Crystal  Space group  System  Functional  Remark  Result
dimolybdenum carbide (Mo2C)  #60  Bi in solid solution, chemical potentials bounded by the elemental phases or spontaneous vacancy formation, competing compounds not considered  optB86b-vdW on r2SCAN geometries  the same calculation in r2SCAN missed its lab check; this route is in doubt  equilibrium activation energy for diffusion by the Mo vacancy mechanism, relative to its most stable site (Mo-rich limit) 4.76 eV; C-rich equilibrium activation enthalpy of diffusion via V_Mo, with its most stable site as the zero of energy 4.48 eV
MoC  P-6m2  dissolved Pt, rich limits set by the pure elements or spontaneous vacancies, ignoring other compounds  PBEsol on r2SCAN geometries  the same calculation in r2SCAN missed its lab check  equilibrium activation energy for diffusion by the Mo vacancy mechanism, relative to its most stable site (Mo-rich limit) 9.08 eV; C-rich equilibrium activation enthalpy of diffusion via V_Mo, with its most stable site as the zero of energy 8.63 eV
MoN  Pnma  dissolved Ca, rich limits set by the pure elements or spontaneous vacancies, ignoring other compounds  PBEsol on r2SCAN geometries  the same calculation in r2SCAN missed its lab check; the perfect host can distort, which makes this less sure; this route is in doubt  equilibrium activation energy for diffusion by the Mo vacancy mechanism, relative to its most stable site (Mo-rich limit) 3.86 eV; N-rich equilibrium activation enthalpy of diffusion via V_Mo, with its most stable site as the zero of energy 2.79 eV
molybdenum phosphide (MoP)  #187  Zn in solid solution, chemical potentials bounded by the elemental phases or spontaneous vacancy formation, competing compounds not considered  r2SCAN  this method missed its lab check; this route is in doubt  equilibrium activation energy for diffusion by the Mo vacancy mechanism, relative to its most stable site (Mo-rich limit) 7.90 eV; P-rich equilibrium activation enthalpy of diffusion via V_Mo, with its most stable site as the zero of energy 4.47 eV
trimolybdenum silicide (Mo3Si)  #223  Re in solid solution, chemical potentials bounded by the elemental phases or spontaneous vacancy formation, competing compounds not considered  optB86b-vdW on r2SCAN geometries  the same calculation in r2SCAN missed its lab check  equilibrium activation energy for diffusion by the Mo vacancy mechanism, relative to its most stable site (Mo-rich limit) 4.88 eV; Si-rich equilibrium activation enthalpy of diffusion via V_Mo, with its most stable site as the zero of energy 4.48 eV